Ca3Al4Si2 (C2/m) by DFT-r2SCAN => real part of the relative permittivity at 633 nm 11, Im(ε) at 633 nm 17
YHfCu4 (P4/mmm) by DFT-r2SCAN => real part of the relative permittivity at 633 nm 4.1, Im(ε) at 633 nm 22
YMgGa<sub>3</sub> (I-4m2, tetragonal) by DFT-r2SCAN => real part of the relative permittivity at 633 nm -0.11, Im(ε) at 633 nm 27
NbCuGa (P2<sub>1</sub>/m, monoclinic) by DFT-r2SCAN => real part of the relative permittivity at 633 nm 5.0, Im(ε) at 633 nm 22
Sc<sub>4</sub>Au<sub>2</sub>In<sub>5</sub> (P2/m, monoclinic) by DFT-r2SCAN => real part of the relative permittivity at 633 nm -3.5, Im(ε) at 633 nm 18
Gd2SbI2 (P-3m1) by r²SCAN+rVV10 => real part of the relative permittivity at 633 nm 12, Im(ε) at 633 nm 6.0
Sr<sub>2</sub>Ag<sub>5</sub>Ga<sub>4</sub> (Fmmm, orthorhombic) by DFT-r2SCAN => real part of the relative permittivity at 633 nm -11, Im(ε) at 633 nm 15
Hf3Pt12Al (P4/mmm) by DFT-r2SCAN => real part of the relative permittivity at 633 nm 18, Im(ε) at 633 nm 39
TiMoRe (Cmcm) by DFT-r2SCAN => real part of the relative permittivity at 633 nm 5.6, Im(ε) at 633 nm 32
Ba<sub>3</sub>Zn<sub>2</sub>Ga<sub>3</sub> (Cmcm, orthorhombic) by DFT-r2SCAN => real part of the relative permittivity at 633 nm 1.7, Im(ε) at 633 nm 17
LaNi<sub>2</sub>Si (R-3m, rhombohedral) by DFT-r2SCAN => real part of the relative permittivity at 633 nm -7.1, Im(ε) at 633 nm 16
LiPdPb (P6<sub>3</sub>/mmc, hexagonal) by DFT-r2SCAN => real part of the relative permittivity at 633 nm -13, Im(ε) at 633 nm 8.5
Ni<sub>7</sub>ZnAs<sub>2</sub> (I4/mmm, tetragonal) by DFT-r2SCAN => real part of the relative permittivity at 633 nm -8.9, Im(ε) at 633 nm 19
TaNb<sub>4</sub>In (C2/m, monoclinic) by DFT-r2SCAN => real part of the relative permittivity at 633 nm -1.3, Im(ε) at 633 nm 23
InGa<sub>2</sub> (I4/mmm, tetragonal) by DFT-r2SCAN => real part of the relative permittivity at 633 nm -52, Im(ε) at 633 nm 19
CaSc<sub>5</sub>Zn<sub>6</sub> (Immm, orthorhombic) by DFT-r2SCAN => real part of the relative permittivity at 633 nm 0.64, Im(ε) at 633 nm 16